Computed values

AuPSe (Pca2_1); r²SCAN+rVV10; computed E_g (1L): 1.34 eV; computed E_g,dir (monolayer): 1.64 eV; computed monolayer band gap with spin-orbit coupling: 1.31 eV
ZrSe2S (P21/m); r²SCAN+rVV10; computed E_g (1L): 0.98 eV
tantalum selenide TaSe2 (P-1); hybrid DFT (HSE06); computed E_g (1L): 0.57 eV
CrAmO6 (C2); hybrid DFT (HSE06); computed E_g (1L): 2.94 eV
strontium bismuth telluride Sr2Bi2Te5 (P-3m1); hybrid DFT (HSE06); computed E_g (1L): 1.74 eV
yttrium chromium fluoride YCrF6 (C2/m); r²SCAN+U+rVV10; computed E_g (1L): 4.01 eV; computed smallest monolayer direct gap within a single spin channel: 4.02 eV
molybdenum chloride MoCl3 (C2/m); hybrid DFT (HSE06); computed E_g (1L): 3.73 eV
sodium copper hafnium chloride NaCu2HfCl8 (P-1); hybrid DFT (HSE06); computed E_g (1L): 0.99 eV
C26H26Cd2N4O10 (P-1); r²SCAN+rVV10; computed E_g (1L): 3.68 eV
AlRhCl6 (C2); hybrid DFT (HSE06); computed E_g (1L): 3.74 eV
TlRhF6 (C2/m); hybrid DFT (HSE06); computed E_g (1L): 2.91 eV
FeS2O8 (C2/m); hybrid DFT (HSE06); computed E_g (1L): 0.38 eV
BaSe2 (I41/amd); hybrid DFT (HSE06); computed E_g (1L): 2.45 eV
C34H18O20Sr5 (P-1); hybrid DFT (HSE06); computed E_g (1L): 4.86 eV
C5H8CuO5 (P2_1/c); hybrid DFT (HSE06); computed E_g (1L): 4.28 eV
sodium thallium tantalum sulfide NaTl2TaS4 (Pmn2_1); hybrid DFT (HSE06); computed E_g (1L): 3.45 eV
palladium platinum selenide PdPtSe4 (C2/m); hybrid DFT (HSE06); computed E_g (1L): 1.16 eV
Ni(OH)2 (P-3m1); hybrid DFT (HSE06); computed E_g (1L): 3.14 eV
lithium lead neptunium oxide Li2Pb2NpO6 (P-3); hybrid DFT (HSE06); computed E_g (1L): 3.67 eV
Cu2MoSe4 (I-42m); r²SCAN+rVV10; computed E_g (1L): 1.08 eV; computed E_g,dir (monolayer): 1.48 eV
MoCdTeO6 (P-42_1m); hybrid DFT (HSE06); computed E_g (1L): 4.44 eV
C18H10N4O4Zn (P-1); hybrid DFT (HSE06); computed E_g (1L): 3.19 eV
ZnBrCl (Cmc21); hybrid DFT (HSE06); computed E_g (1L): 5.40 eV
HgAs2 (C2/m); r²SCAN+rVV10; computed E_g (1L): 0.30 eV; computed E_g,dir (monolayer): 0.62 eV; computed monolayer band gap with spin-orbit coupling: 0.29 eV
LiBiI4 (P2/m); hybrid DFT (HSE06); computed E_g (1L): 2.84 eV
lithium hafnium bromide Li2HfBr6 (P-31m); hybrid DFT (HSE06); computed E_g (1L): 4.51 eV
magnesium tin iodide MgSnI4 (C2/m); hybrid DFT (HSE06); computed E_g (1L): 2.88 eV
scandium telluride Sc2Te3 (R-3m); hybrid DFT (HSE06); computed E_g (1L): 1.25 eV
Ac2GeBr2 (P-3m1); hybrid DFT (HSE06); computed E_g (1L): 0.99 eV
MnPtCl6 (C2); hybrid DFT (HSE06); computed E_g (1L): 2.96 eV
ordered BiTe0.5S2.5 (Cmcm); hybrid DFT (HSE06); computed E_g (1L): 1.31 eV
MgC2S2O6F6 (R-3); hybrid DFT (HSE06); computed E_g (1L): 8.73 eV